Simulation summary

- CaCoS2O8 (space group C2/m), +1% uniaxial strain along [100], other dimensions held: MACE-MPA-0 (machine-learned potential) E_strain 0.382 meV atom⁻¹, uniaxial normal stress (compression negative) 0.939 GPa
- geikielite (MgO3Ti) (space group R-3), -1.5% axial strain in the [0001] direction: SevenNet-l3i5+D3(BJ) (machine-learned potential) E_strain 1.556 meV atom⁻¹, uniaxial normal stress (compression negative) -3.232 GPa
- C3H6N8 (space group P-1), biaxially strained by +1% in the (001) plane: r2SCAN+D3(BJ) E_strain 0.225 meV atom⁻¹, ⟨σ∥⟩ (tension positive) 0.454 GPa
- GaMg3Y4 (space group P4/mmm), biaxially strained by +1.5% in the (001) plane: PET-OMat-S (machine-learned potential) E_strain 1.795 meV atom⁻¹, ⟨σ∥⟩ (tension positive) 0.740 GPa
- ordered Hg0.8Zn0.2Se0.2Te0.8 (space group I-4m2), biaxially strained by +1% in the (001) plane: SOGGA E_strain 0.823 meV atom⁻¹, ⟨σ∥⟩ (tension positive) 0.426 GPa
- Ca2Ge3InIr4 (space group P-4m2), uniaxially strained by -3.6% along [001], zero transverse strain: r2SCAN+D3(BJ) E_strain 16.42 meV atom⁻¹, uniaxial normal stress (compression negative) -8.396 GPa
- MoPSb (space group Cmc21), biaxially strained by -0.8% in the (100) plane: MACE-MPA-0 (machine-learned potential) E_strain 1.615 meV atom⁻¹, ⟨σ∥⟩ (tension positive) -1.880 GPa
- Sc2Se2Te (space group Immm), +1% biaxial strain in (001), no Poisson relaxation: PET-OMat-S (machine-learned potential) E_strain 2.097 meV atom⁻¹, ⟨σ∥⟩ (tension positive) 1.202 GPa
- Ni8As2P (space group C2/m), -0.8% biaxial strain in the (001) plane: MACE-MPA-0 (machine-learned potential) E_strain 1.056 meV atom⁻¹, ⟨σ∥⟩ (tension positive) -1.832 GPa
- ZnAl2O4 spinel (space group Fd-3m), +1% uniaxial strain along [110]: PET-OMat-S (machine-learned potential) E_strain 0.826 meV atom⁻¹, uniaxial normal stress (compression negative) 2.724 GPa
- C12H16CdN2S8 (space group C2/m), biaxially strained by +1.6% in the (010) plane: r2SCAN+rVV10 E_strain 0.574 meV atom⁻¹, ⟨σ∥⟩ (tension positive) 0.434 GPa
- B20 CoSi (space group P213), -3% biaxial strain in the (110) plane: N12 E_strain 26.89 meV atom⁻¹, ⟨σ∥⟩ (tension positive) -13.51 GPa
- BiPbRb (space group P63mc), biaxially strained by +3% in the (11-20) plane: r²SCAN E_strain 7.554 meV atom⁻¹, ⟨σ∥⟩ (tension positive) 0.931 GPa
- NbO5Ta (space group Pm), biaxially strained by +0.8% in the (001) plane: GGA-PBEsol E_strain 2.175 meV atom⁻¹, ⟨σ∥⟩ (tension positive) 3.561 GPa
- Chevrel-phase Mo3S4, [11-20], [0001] shear strain component = +3%: GAM E_strain 1.420 meV atom⁻¹, shear stress component 0.872 GPa
- RbNa5As2 (space group Immm), -0.5% biaxial strain in the (010) plane: PET-OMat-S (machine-learned potential) E_strain 0.162 meV atom⁻¹, ⟨σ∥⟩ (tension positive) -0.156 GPa
- ordered Cd0.75Zn0.25S0.75Te0.25 (space group P3m1), -1% axial strain in the [11-20] direction: Stillinger-Weber (force field) E_strain 0.773 meV atom⁻¹, uniaxial normal stress (compression negative) -0.989 GPa
- monoclinic AlNbO4, +0.8% axial strain in the [010] direction: r²SCAN E_strain 0.610 meV atom⁻¹, uniaxial normal stress (compression negative) 2.295 GPa
- TeZr (space group P-6m2), +1.5% axial strain in the [1-100] direction: r²SCAN E_strain 1.539 meV atom⁻¹, uniaxial normal stress (compression negative) 1.425 GPa
- Co9TiVW (space group R3m), -3.6% biaxial strain in (11-20), no Poisson relaxation: PET-OMat-S (machine-learned potential) E_strain 53.06 meV atom⁻¹, ⟨σ∥⟩ (tension positive) -23.12 GPa
- Ga2Ru8TaZr5 (space group P2/m), biaxially strained by +2.4% in the (100) plane: SevenNet-l3i5 (machine-learned potential) E_strain 11.56 meV atom⁻¹, ⟨σ∥⟩ (tension positive) 4.955 GPa
- Bi2ITe (space group R-3m), biaxially strained by -1.6% in the (0001) plane: rev-vdW-DF2 E_strain 2.679 meV atom⁻¹, ⟨σ∥⟩ (tension positive) -0.735 GPa
- Ti2Pd3NiGe3 (space group Amm2), +1.5% biaxial strain in the (001) plane: SevenNet-l3i5 (machine-learned potential) E_strain 4.022 meV atom⁻¹, ⟨σ∥⟩ (tension positive) 2.767 GPa
- Hg3Se4Te2Zn3 (space group P3m1), biaxially strained by +3% in the (0001) plane: GGA-PBEsol E_strain 12.25 meV atom⁻¹, ⟨σ∥⟩ (tension positive) 2.484 GPa